Relaxed structures from a DFT study of Ga on Si's site near the interface of SiO2 on the polar faces of Al0.25Ga0.75N

They can include metastable forms and reference structures, such as a clean host or a free molecule. Learned potentials proposed many of the starting structures, and made any amorphous part.

A periodic cell (Al20Ga60H6N75O73Si32, charge -1), relaxed in r2SCAN:
266
Lattice="11.4786 0 0 -0.4415 11.4701 0 0.8757 -0.6175 24.9292" pbc="T T T"
N 8.612 7.177 0.5
N 4.65 11.004 0.602
N 9.439 4.093 0.666
N 6.27 4.921 0.749
N 0.205 6.408 0.718
N 5.485 7.887 0.745
N 7.266 1.873 0.848
N 1.082 3.327 0.835
N 3.296 5.713 0.791
N 1.926 0.298 0.863
N 10.439 1.058 0.927
N 10.84 9.529 0.895
N 7.815 10.27 0.875
N 4.181 2.651 0.982
Ga 8.089 5.384 1.242
Ga 6.808 0.049 1.344
Ga 3.791 0.787 1.342
Ga 11.191 4.649 1.333
Ga 10.37 7.685 1.297
Ga 7.246 8.457 1.341
Ga 4.194 9.241 1.342
Ga 9.069 2.331 1.396
Ga 2.832 3.933 1.444
Al 5.045 6.184 1.421
Al 0.663 1.579 1.455
Ga 5.964 3.17 1.467
Ga 1.917 6.963 1.475
N 2.388 8.763 1.452
Al 1.101 10.013 1.497
Al 9.527 10.79 1.459
N 8.079 5.422 3.241
N 6.816 0.081 3.308
N 3.758 0.823 3.321
N 0.665 1.632 3.324
N 9.019 2.369 3.343
N 11.196 4.654 3.287
N 5.037 6.189 3.329
N 10.327 7.696 3.27
N 7.224 8.445 3.299
N 9.459 10.768 3.334
N 5.958 3.187 3.399
N 2.851 3.954 3.382
N 1.971 6.879 3.441
N 4.265 9.231 3.376
N 1.039 10.054 3.391
Al 2.427 8.744 3.646
Ga 10.366 1.092 3.937
Ga 4.172 2.623 3.95
Ga 9.427 4.172 3.924
Al 6.36 4.951 3.93
Ga 8.564 7.19 3.92
Al 5.492 7.956 3.935
Ga 7.682 10.252 3.931
Ga 1.978 0.342 3.959
Ga 7.252 1.853 3.965
Ga 1.064 3.415 3.957
Al 3.304 5.693 3.983
Ga 0.177 6.428 3.957
Ga 10.78 9.488 3.951
Ga 4.63 11.011 3.973
N 6.369 4.943 5.833
N 5.467 7.984 5.841
N 2.437 8.717 5.806
N 1.971 0.346 5.894
N 10.351 1.092 5.881
N 7.227 1.819 5.913
N 4.154 2.63 5.903
N 1.023 3.426 5.897
N 9.474 4.187 5.883
N 3.283 5.713 5.877
N 0.195 6.417 5.92
N 8.556 7.215 5.88
N 10.78 9.487 5.886
N 7.648 10.289 5.901
N 4.636 11.006 5.939
Al 1.964 6.976 6.403
Al 4.158 9.227 6.428
Ga 1.106 9.993 6.431
Al 6.798 0.071 6.506
Ga 3.737 0.829 6.51
Ga 0.639 1.611 6.504
Ga 9.012 2.377 6.466
Ga 5.933 3.164 6.501
Ga 2.811 3.927 6.482
Al 11.209 4.667 6.487
Ga 8.115 5.434 6.536
Ga 5.055 6.213 6.535
Ga 10.325 7.715 6.501
Ga 7.213 8.483 6.525
Ga 9.452 10.766 6.479
N 1.953 6.934 8.335
N 6.791 0.093 8.405
N 0.664 1.566 8.45
N 9.001 2.371 8.393
N 2.829 3.892 8.422
N 11.204 4.638 8.373
N 10.297 7.748 8.447
N 4.21 9.211 8.368
N 1.087 10.077 8.427
N 9.46 10.758 8.419
N 3.696 0.871 8.472
N 5.889 3.211 8.465
N 8.06 5.421 8.497
N 5.092 6.222 8.531
N 7.166 8.462 8.494
Ga 0.145 6.44 8.95
Ga 2.406 8.742 8.889
Al 1.968 0.344 9.045
Ga 10.328 1.091 8.996
Ga 7.233 1.894 9.037
Al 4.141 2.66 8.96
Ga 9.438 4.146 9.048
Ga 3.299 5.665 9.035
Ga 7.682 10.264 9.02
Ga 4.586 11.015 9.019
Ga 1.054 3.372 9.072
Ga 8.54 7.218 9.13
Ga 10.807 9.52 9.075
Al 6.344 4.933 9.16
Al 5.446 7.99 9.155
N 4.101 2.712 10.8
N 2.382 8.669 10.827
N 10.313 1.109 10.905
N 0.174 6.47 10.882
N 7.71 10.276 10.941
N 1.989 0.365 11.006
N 7.275 1.903 10.986
N 1.009 3.293 11.025
N 9.449 4.091 10.965
N 3.226 5.705 11.033
N 4.546 11.003 11.022
N 6.327 4.923 11.13
N 8.556 7.225 11.072
N 10.843 9.559 11.085
Al 1.899 6.94 11.157
N 5.363 8.064 11.154
Ga 3.797 0.969 11.448
Ga 6.804 0.103 11.52
Ga 9.453 10.814 11.53
Al 0.561 1.52 11.589
Al 9.033 2.356 11.582
Ga 5.842 3.072 11.594
Ga 11.216 4.665 11.552
Al 3.956 9.309 11.64
Ga 1.195 10.016 11.561
Ga 2.77 3.882 11.676
Ga 8.173 5.395 11.687
Ga 7.235 8.522 11.694
Ga 4.984 6.213 11.824
Ga 10.354 7.723 11.754
O 5.143 2.03 13.054
O 2.664 9.678 13.075
O 11.712 0.939 13.209
H 2.825 3.802 13.196
O 6.932 -0.089 13.29
O 9.309 2.125 13.279
O 11.373 5.165 13.289
H 10.559 7.853 13.267
O 8.674 5.26 13.415
O 7.541 8.894 13.464
O 4.955 6.139 13.667
O 9.075 11.033 13.792
Si 10.294 1.071 13.989
Si 7.494 10.391 14.04
Si 10.068 5.264 14.216
Si 5.238 2.339 14.647
Si 2.941 9.333 14.681
O 6.374 3.509 14.812
O 3.287 7.773 14.815
O 4.267 10.21 14.9
Si 4.14 6.404 15.033
O 3.743 2.733 15.133
O 10.058 6.585 15.197
O 10.158 4.031 15.253
O 2.998 5.26 15.271
O 10.634 1.48 15.518
O 6.857 10.433 15.54
O 5.702 1.103 15.562
O 1.166 3.259 15.684
O 1.7 9.64 15.676
Si 2.704 3.761 15.816
Si 5.349 10.989 15.813
O 7.726 5.612 15.942
Si 11.079 2.977 16.019
Si 7.121 4.097 16.128
Si 8.905 6.705 16.306
O 5.046 6.559 16.412
O 8.506 8.283 16.507
O 10.69 9.795 16.506
O 8.155 3.027 16.767
Si 0.733 9.446 16.98
O 5.946 4.258 17.241
Si 9.299 9.468 17.297
O 4.857 10.683 17.309
O 3.022 3.756 17.383
O 10.655 3.097 17.591
O 0.721 7.914 17.579
O 8.414 10.795 17.614
Si 5.57 5.747 17.753
O 9.437 6.246 17.768
Si 9.102 2.997 18.098
O 1.212 10.519 18.118
O 6.896 6.276 18.589
Si 3.033 4.637 18.716
O 1.721 5.599 18.732
Si 5.283 -0.232 18.819
O 4.341 5.603 18.793
O 9.762 8.984 18.778
O 8.946 1.618 18.903
Si 1.246 7.138 18.927
Si 8.361 0.125 18.959
O 4.354 1.091 18.974
Si 8.437 5.809 18.967
O 6.782 0.22 19.14
O 8.609 4.196 19.083
O 2.57 8.008 19.255
Si 1.497 -0.378 19.646
O 4.359 9.967 19.706
O 1.957 1.153 19.849
O 3.125 3.493 19.849
Si 3.394 1.901 20.023
O 11.614 7.061 20.133
Si 9.806 9.89 20.132
O 11 10.968 20.094
O 8.465 10.767 20.243
O 8.976 6.497 20.323
Si 3.128 9.108 20.288
O 1.94 10.157 20.629
Si 10.26 7.206 21.024
O 9.986 8.783 21.269
O 4.1 1.813 21.459
O 3.464 8.262 21.601
O 5.959 0.039 22.181
Si 5.129 1.334 22.604
O 10.293 6.606 22.56
O 5.831 8.615 22.893
O 1.399 7.319 23.078
Si 2.827 8.057 23.059
O 1.639 0.268 23.319
O 10.545 1.82 23.334
O 5.96 2.555 23.274
O 8.756 3.644 23.321
O 11.408 4.324 23.27
O 5.489 5.287 23.335
O 7.762 5.996 23.324
O 2.746 4.664 23.38
Ga 5.968 10.3 23.467
O 8.563 8.276 23.564
O 10.319 10.195 23.644
O 7.729 10.835 23.608
Ga 7.026 4.095 23.688
Ga 1.144 5.587 23.673
Si 9.133 6.766 23.687
Ga 6.27 7.118 23.701
O 2.767 9.553 23.721
O 4.14 0.675 23.773
Si 10.255 3.329 23.77
Ga 11.418 0.391 23.889
O 3.825 7.041 23.882
Si 2.91 -0.342 24.036
Si 4.011 5.4 23.99
Si 8.832 9.791 24.041
H 2.016 2.745 24.741
H 8.132 1.244 24.752
H 11.709 8.967 24.8
H 5.134 2.117 24.895

A periodic cell (Al20Ga60H6N75O73Si32, net moment 1 μB), relaxed in r2SCAN:
266
Lattice="11.4786 0 0 -0.4415 11.4701 0 0.8757 -0.6175 24.9292" pbc="T T T"
N 8.505 7.185 0.481
N 4.591 10.989 0.536
N 2.272 8.785 0.595
N 9.384 4.109 0.652
N 6.228 4.902 0.73
N 3.247 5.708 0.743
N 0.137 6.407 0.698
N 5.391 7.884 0.683
N 7.2 1.869 0.828
N 1.013 3.345 0.83
N 10.746 9.528 0.848
N 7.754 10.278 0.833
N 1.863 0.361 0.865
N 10.365 1.072 0.917
N 4.117 2.667 0.95
Ga 8.031 5.387 1.229
Ga 10.287 7.684 1.245
Ga 4.077 9.223 1.241
Ga 6.757 0.046 1.316
Ga 3.725 0.809 1.287
Ga 11.133 4.657 1.322
Ga 1.87 7.011 1.347
Ga 7.162 8.466 1.294
Al 1.041 10.021 1.306
Al 0.584 1.606 1.445
Ga 9.001 2.344 1.376
Ga 2.76 3.938 1.421
Al 4.994 6.165 1.381
Al 9.463 10.801 1.428
Ga 5.902 3.162 1.458
N 8.025 5.425 3.221
N 10.263 7.693 3.221
N 4.096 9.198 3.246
N 1.078 9.961 3.228
N 6.752 0.061 3.271
N 3.715 0.824 3.267
N 0.612 1.615 3.311
N 8.96 2.372 3.323
N 11.154 4.659 3.273
N 4.985 6.187 3.284
N 1.946 6.977 3.308
N 7.14 8.453 3.252
N 9.423 10.761 3.301
N 5.902 3.184 3.381
N 2.791 3.969 3.354
Ga 1.937 0.303 3.875
Ga 10.309 1.092 3.915
Ga 7.193 1.847 3.942
Ga 4.115 2.626 3.923
Ga 1.014 3.406 3.939
Ga 9.376 4.178 3.907
Al 6.308 4.95 3.907
Al 3.247 5.715 3.921
Ga 0.137 6.445 3.892
Ga 8.499 7.197 3.885
Al 5.409 7.958 3.872
Al 2.365 8.738 3.896
Ga 10.764 9.476 3.87
Ga 7.638 10.245 3.901
Ga 4.559 10.993 3.914
N 1.929 0.321 5.823
N 6.317 4.949 5.807
N 3.223 5.729 5.821
N 8.51 7.222 5.842
N 5.404 8 5.784
N 2.392 8.716 5.822
N 10.758 9.49 5.817
N 10.306 1.089 5.852
N 7.179 1.815 5.884
N 4.106 2.626 5.87
N 0.983 3.422 5.872
N 9.43 4.19 5.858
N 0.169 6.425 5.862
N 7.607 10.287 5.862
N 4.588 10.987 5.882
Ga 8.968 2.376 6.444
Al 1.916 6.957 6.423
Al 4.131 9.232 6.45
Ga 1.043 10.01 6.45
Ga 9.415 10.76 6.441
Al 6.755 0.067 6.475
Ga 3.691 0.822 6.472
Ga 0.602 1.601 6.463
Ga 5.888 3.164 6.478
Ga 2.772 3.931 6.452
Al 11.169 4.67 6.453
Ga 8.07 5.439 6.51
Ga 5.003 6.221 6.503
Ga 10.287 7.72 6.459
Ga 7.165 8.485 6.492
N 11.174 4.646 8.338
N 1.923 6.938 8.326
N 6.755 0.09 8.373
N 3.665 0.868 8.434
N 0.638 1.56 8.408
N 8.969 2.369 8.366
N 5.858 3.209 8.437
N 2.805 3.896 8.392
N 10.267 7.752 8.405
N 4.171 9.212 8.366
N 1.057 10.072 8.416
N 9.428 10.751 8.38
N 8.03 5.425 8.466
N 5.056 6.226 8.501
N 7.127 8.464 8.46
Al 4.113 2.658 8.942
Ga 0.109 6.444 8.937
Ga 2.373 8.739 8.913
Al 1.942 0.348 9.028
Ga 10.298 1.086 8.967
Ga 7.202 1.892 9.02
Ga 1.025 3.372 9.035
Ga 9.408 4.147 9.021
Ga 3.27 5.663 9.034
Ga 7.65 10.265 9
Ga 4.558 11.022 9.017
Al 6.317 4.932 9.135
Ga 8.506 7.223 9.104
Ga 10.766 9.519 9.066
Al 5.417 7.99 9.15
N 4.087 2.707 10.786
N 10.295 1.106 10.873
N 9.431 4.091 10.937
N 0.146 6.475 10.858
N 2.355 8.668 10.852
N 7.687 10.279 10.92
N 1.974 0.365 10.977
N 7.257 1.903 10.967
N 0.993 3.293 10.983
N 3.203 5.703 11.027
N 8.529 7.233 11.045
N 4.531 11.006 11.014
N 6.319 4.92 11.098
N 5.34 8.067 11.143
N 10.817 9.563 11.068
Al 1.869 6.933 11.183
Ga 3.778 0.969 11.444
Ga 6.791 0.107 11.524
Ga 11.199 4.66 11.52
Ga 9.428 10.82 11.531
Al 0.545 1.524 11.551
Al 9.019 2.354 11.559
Ga 5.827 3.073 11.59
Ga 1.167 10.029 11.557
Ga 2.748 3.873 11.665
Ga 8.164 5.399 11.673
Ga 10.324 7.725 11.737
Ga 7.215 8.53 11.691
Al 3.938 9.317 11.659
Ga 4.98 6.205 11.801
O 5.148 2.048 13.065
O 2.696 9.727 13.103
O 11.723 0.934 13.169
H 2.8 3.759 13.184
H 10.538 7.852 13.249
O 6.956 -0.065 13.293
O 9.324 2.127 13.252
O 11.428 5.154 13.25
O 8.735 5.3 13.384
O 7.53 8.913 13.459
O 5.032 6.063 13.631
O 9.098 11.034 13.757
Si 10.314 1.078 13.963
Si 7.511 10.408 14.047
Si 10.129 5.262 14.188
Si 5.283 2.347 14.663
O 3.387 7.762 14.682
Si 3.044 9.328 14.689
O 6.452 3.493 14.798
O 4.382 10.181 14.907
Si 4.214 6.393 14.981
O 3.81 2.778 15.182
O 10.2 4.01 15.204
O 3.043 5.287 15.243
O 10.166 6.564 15.191
O 10.678 1.476 15.488
O 5.716 1.102 15.587
O 6.931 10.481 15.569
O 1.216 3.264 15.655
Si 2.74 3.803 15.821
O 1.907 9.582 15.812
O 7.831 5.615 15.936
Si 5.405 10.992 15.859
Si 11.13 2.974 15.989
Si 7.199 4.103 16.105
O 5.132 6.585 16.347
Si 9.023 6.698 16.31
O 8.684 8.293 16.515
O 10.951 9.694 16.656
O 8.214 3.023 16.755
O 6.014 4.288 17.205
Si 1.001 9.434 17.161
O 2.994 3.865 17.397
Si 9.501 9.427 17.353
O 4.899 10.655 17.351
O 10.713 3.103 17.561
O 8.64 10.78 17.622
Si 5.67 5.791 17.695
O 9.547 6.24 17.776
O 1.122 7.983 17.918
Si 9.165 3.001 18.08
O 1.468 10.571 18.239
O 6.997 6.311 18.535
O 4.452 5.686 18.745
Si 3.173 4.684 18.754
Si 5.41 -0.339 18.894
Si 8.518 0.098 18.948
O 9.006 1.624 18.887
O 9.89 8.938 18.854
O 1.887 5.629 19.006
Si 8.517 5.813 18.955
O 6.936 0.077 19.124
O 4.503 0.99 19.131
O 8.671 4.199 19.067
Si 1.447 7.153 19.297
Si 1.696 -0.325 19.754
O 3.405 3.503 19.82
O 4.525 9.845 19.797
O 2.055 1.245 19.879
O 2.672 7.92 20.026
Si 3.53 1.915 20.061
Si 9.957 9.87 20.188
O 11.213 10.876 20.192
O 9.005 6.489 20.339
O 11.652 6.996 20.303
O 8.661 10.813 20.261
Si 3.341 9.222 20.712
O 2.207 10.374 20.817
Si 10.262 7.182 21.094
O 10.023 8.763 21.341
O 4.141 1.896 21.547
O 5.886 -0.061 22.08
O 3.79 8.786 22.229
Si 5.149 1.258 22.605
O 10.249 6.582 22.637
O 6.028 8.613 22.741
O 11.448 4.244 23.247
O 1.599 7.26 23.2
O 6.125 2.309 23.349
O 8.778 3.844 23.278
O 5.472 4.93 23.263
O 7.626 6.039 23.273
O 1.574 0.665 23.421
O 10.305 1.81 23.36
O 2.702 4.551 23.381
O 8.484 8.3 23.522
Ga 5.919 10.36 23.468
O 4.112 6.854 23.597
Si 2.895 8.153 23.588
O 10.277 10.243 23.615
O 7.676 10.837 23.556
Ga 7.022 3.967 23.682
Ga 1.144 5.545 23.654
Si 9.011 6.766 23.674
Ga 6.079 6.983 23.659
O 2.166 9.684 23.728
O 4.145 0.565 23.75
Si 10.219 3.356 23.756
Ga 11.323 0.461 23.873
Si 4.028 5.217 23.906
Si 2.752 -0.211 24.027
Si 8.794 9.807 24
H 8.065 1.252 24.732
H 1.933 2.739 24.734
H 11.607 8.977 24.753
H 5.106 2.127 24.865

A periodic cell (Al20Ga60H6N75O73Si32, charge +1), relaxed in r2SCAN:
266
Lattice="11.4786 0 0 -0.4415 11.4701 0 0.8757 -0.6175 24.9292" pbc="T T T"
H 4.186 2.73 -0.001
N 8.607 7.244 0.474
N 4.671 11.075 0.633
N 9.428 4.165 0.662
N 6.297 4.997 0.736
N 3.341 5.571 0.668
N 0.23 6.415 0.675
N 5.463 7.951 0.721
N 7.269 1.935 0.846
N 2.439 8.705 0.785
N 1.9 0.337 0.883
N 1.08 3.341 0.867
N 10.817 9.551 0.872
N 7.824 10.344 0.867
N 10.404 1.123 0.956
N 4.192 2.624 1.006
Ga 11.197 4.67 1.33
Ga 8.124 5.459 1.285
Ga 10.385 7.702 1.27
Ga 7.256 8.526 1.321
Ga 6.834 0.115 1.381
Ga 3.781 0.789 1.38
Ga 9.054 2.401 1.425
Ga 5.969 3.212 1.447
Al 5.023 6.221 1.383
Ga 1.977 6.872 1.353
Ga 4.245 9.318 1.356
Al 1.099 10.011 1.352
Al 0.627 1.608 1.492
Ga 2.83 3.884 1.51
Al 9.531 10.84 1.469
N 8.089 5.456 3.245
N 10.344 7.7 3.234
N 1.164 9.947 3.245
N 6.827 0.098 3.325
N 3.766 0.833 3.331
N 0.677 1.616 3.345
N 11.22 4.669 3.277
N 5.038 6.213 3.285
N 2.029 6.955 3.312
N 7.218 8.479 3.273
N 4.183 9.226 3.32
N 9.5 10.778 3.335
N 9.025 2.403 3.359
N 5.962 3.221 3.373
N 2.853 3.968 3.409
Ga 1.996 0.304 3.93
Ga 9.444 4.204 3.945
Al 6.365 4.977 3.929
Ga 0.212 6.448 3.921
Ga 8.574 7.227 3.92
Al 5.489 7.973 3.912
Al 2.446 8.725 3.93
Ga 10.834 9.483 3.904
Ga 7.71 10.273 3.944
Ga 10.367 1.111 3.958
Ga 7.255 1.887 3.98
Ga 4.189 2.636 3.971
Ga 1.067 3.409 3.982
Al 3.32 5.716 3.967
Ga 4.635 11.023 3.979
N 6.376 4.965 5.822
N 5.472 8.008 5.812
N 2.453 8.717 5.844
N 10.823 9.499 5.84
N 1.982 0.326 5.86
N 10.363 1.104 5.885
N 7.236 1.839 5.912
N 4.169 2.638 5.903
N 1.036 3.43 5.903
N 9.49 4.208 5.884
N 3.287 5.736 5.852
N 0.232 6.432 5.879
N 8.576 7.238 5.865
N 7.67 10.303 5.895
N 4.65 11.003 5.926
Al 6.816 0.086 6.512
Ga 3.746 0.833 6.513
Ga 0.658 1.609 6.51
Ga 9.026 2.392 6.48
Ga 5.947 3.184 6.517
Ga 2.827 3.94 6.488
Al 11.227 4.682 6.49
Ga 8.127 5.455 6.54
Ga 5.065 6.232 6.54
Al 1.976 6.962 6.457
Ga 10.353 7.731 6.492
Ga 7.229 8.499 6.527
Al 4.194 9.241 6.479
Ga 1.104 10.015 6.491
Ga 9.479 10.771 6.478
N 1.971 6.943 8.348
N 6.808 0.103 8.402
N 0.691 1.569 8.446
N 9.02 2.378 8.395
N 2.849 3.905 8.417
N 11.225 4.656 8.367
N 10.324 7.761 8.432
N 4.226 9.221 8.385
N 1.111 10.085 8.446
N 9.486 10.76 8.408
N 3.713 0.879 8.459
N 5.907 3.222 8.465
N 8.077 5.434 8.488
N 5.105 6.235 8.523
N 7.182 8.472 8.485
Ga 2.425 8.745 8.931
Ga 10.35 1.095 9.005
Ga 7.252 1.904 9.048
Al 4.158 2.668 8.968
Ga 0.161 6.451 8.975
Ga 7.706 10.275 9.025
Ga 4.604 11.034 9.043
Al 1.998 0.36 9.079
Ga 1.071 3.381 9.076
Ga 9.458 4.157 9.05
Ga 3.318 5.672 9.06
Ga 8.562 7.23 9.129
Ga 10.822 9.528 9.106
Al 6.363 4.944 9.165
Al 5.468 7.998 9.172
N 4.121 2.723 10.8
N 10.336 1.113 10.906
N 0.193 6.479 10.895
N 2.401 8.672 10.852
N 7.736 10.283 10.938
N 2.026 0.381 11.026
N 7.292 1.91 10.994
N 1.027 3.302 11.021
N 9.469 4.097 10.958
N 3.243 5.713 11.041
N 4.567 11.016 11.025
N 6.347 4.929 11.125
N 8.58 7.231 11.065
N 10.868 9.57 11.1
Al 1.915 6.945 11.203
N 5.384 8.069 11.156
Ga 6.829 0.104 11.525
Ga 3.84 0.994 11.524
Al 0.585 1.529 11.598
Al 9.055 2.363 11.584
Ga 5.856 3.077 11.598
Ga 11.232 4.667 11.56
Ga 1.222 10.035 11.594
Ga 9.473 10.824 11.566
Ga 2.787 3.886 11.682
Ga 8.193 5.401 11.687
Ga 7.259 8.527 11.693
Al 3.982 9.323 11.651
Ga 5.007 6.214 11.832
Ga 10.371 7.732 11.772
O 5.109 1.974 13.042
O 2.69 9.716 13.078
O 11.732 0.939 13.212
H 2.842 3.795 13.201
O 6.942 -0.101 13.294
O 9.329 2.127 13.278
O 11.392 5.159 13.295
H 10.574 7.859 13.284
O 8.692 5.242 13.408
O 7.57 8.887 13.458
O 4.983 6.094 13.665
O 9.096 11.032 13.76
Si 10.312 1.074 13.989
Si 7.515 10.382 14.035
Si 10.082 5.25 14.218
Si 5.223 2.282 14.648
O 3.262 7.72 14.73
Si 2.95 9.292 14.668
O 6.379 3.437 14.796
O 4.304 10.109 14.934
Si 4.145 6.377 15.014
O 3.738 2.696 15.138
O 10.059 6.575 15.191
O 10.165 4.017 15.256
O 3.018 5.226 15.28
O 10.638 1.464 15.523
O 6.893 10.421 15.539
O 5.668 1.039 15.562
O 1.697 9.589 15.649
O 1.169 3.241 15.696
Si 2.708 3.733 15.826
Si 5.372 10.93 15.822
O 7.728 5.576 15.921
Si 11.082 2.963 16.029
Si 7.119 4.061 16.106
Si 8.897 6.676 16.293
O 5.046 6.574 16.392
O 8.481 8.25 16.506
O 10.682 9.727 16.509
O 8.146 3.001 16.774
Si 0.737 9.405 16.955
O 5.93 4.252 17.201
Si 9.28 9.427 17.295
O 4.911 10.617 17.333
O 3.023 3.728 17.398
O 10.651 3.081 17.599
O 0.8 7.904 17.616
O 8.407 10.763 17.632
Si 5.586 5.748 17.717
O 9.445 6.217 17.752
Si 9.098 2.977 18.101
O 1.223 10.506 18.061
O 6.909 6.264 18.564
Si 3.071 4.637 18.71
Si 5.291 -0.232 18.809
O 1.766 5.597 18.76
O 4.369 5.608 18.775
O 9.74 8.936 18.778
O 4.345 1.09 18.89
O 8.947 1.597 18.911
Si 8.444 5.79 18.95
Si 8.357 0.108 18.969
Si 1.287 7.128 18.971
O 8.608 4.179 19.089
O 6.776 0.224 19.186
O 2.585 7.993 19.424
Si 1.451 -0.348 19.551
O 1.889 1.2 19.674
O 4.35 10.029 19.783
Si 3.342 1.884 19.896
O 3.196 3.494 19.857
O 11.403 -0.489 20.012
O 11.624 7.02 20.139
Si 9.797 9.872 20.108
O 8.974 6.491 20.312
O 8.448 10.733 20.256
Si 3.097 9.194 20.356
O 1.896 10.254 20.601
Si 10.264 7.199 20.995
O 10.041 8.783 21.258
O 3.938 1.608 21.374
O 3.421 8.51 21.789
O 10.29 6.601 22.547
O 6.245 0.863 22.692
Si 4.806 1.544 22.691
O 5.859 8.95 22.908
O 1.342 7.294 23.044
Si 2.558 8.306 23.114
O 2.816 4.824 23.205
O 8.804 3.957 23.25
O 11.512 4.254 23.267
O 5.507 5.486 23.302
O 7.713 6.326 23.276
O 10.262 1.883 23.376
O 4.809 3.055 23.431
O 1.576 0.806 23.514
O 8.678 8.436 23.53
Ga 6.018 10.651 23.514
O 8.258 -0.482 23.606
Ga 1.199 5.575 23.634
O 4.092 0.442 23.678
Si 9.175 6.923 23.665
Ga 6.147 7.396 23.691
O 2.024 9.738 23.656
O 10.394 10.328 23.652
Si 10.236 3.429 23.767
Si 4.237 4.591 23.825
Ga 7.223 4.614 23.755
Ga 11.312 0.573 23.914
Si 8.895 9.928 24.037
Si 2.678 -0.188 24.066
O 3.66 7.813 24.286
H 8.175 1.273 24.75
H 1.983 2.681 24.772
H 11.641 9.024 24.781
